Simulation summary

clean monoclinic HfO₂(001) surface, F atom (bonded to W; one of 2 alike) of intact adsorbed WF6, coverage 0.95 per nm² by PBEsol ΔSCF on r2SCAN+rVV10 geometries (remark: its lab check passed, but had no case like this; the surface is metastable, as it has a lower form; at best metastable, as a reacted form is lower; a bond of the surface opens; less sure, as electrons probably drifted into a level that the hole pulls down) -> F 1s BE (vs. E_vac of the adsorbate-free surface, one-point calibration to experiment) 691.94 eV
α-cristobalite SiO2(101) with 4.9 single silanols per nm², reaction Ga-O-H* + SiH(NMe2)3 → Ga-O-SiH(NMe2)2* + HNMe2 (next cycle's ligand exchange; following O-H* + GaMe3 → O-GaMe2* + CH4 and then O-GaMe2* + H2O → O-GaMe(OH)* + CH4 and then O-GaMe(OH)* + H2O → O-Ga(OH)2* + CH4; the grafted Ga is bonded to one O and one OH of the surface), 1.63 nm² cell by r2SCAN+rVV10 (remark: includes a rearrangement of the surface; the starting surface has a lower form) -> ΔZPE_ads (pre-reaction state) 0.04 eV
Co/Ir(111) (single adatom, 1.5% biaxial compression) by RPBE (remark: not checked against measurements) -> hopping diffusion barrier E_hop along the lowest-barrier direction 0.185 eV
hydroxylated (0001) surface of α-Al₂O₃ at a bridging OH coverage of 15.3 nm⁻², band of the skeletal bend at C bonded to O and Ru (mixed with the skeletal bend at Ru bonded to six C and O; the lower in wavenumber of 2 such; one mode per cell) at the reacting site after the step Ru(chd)(CO)3 → Ru(chd)(CO)2* + CO (chd = 1,3-cyclohexadiene), 1.4 nm² cell by r2SCAN+rVV10 (remark: not checked against measurements; the product may have lower forms; less sure, as it couples to atoms that were held) -> IR intensity per cell with the field normal to the surface 0.0 km/mol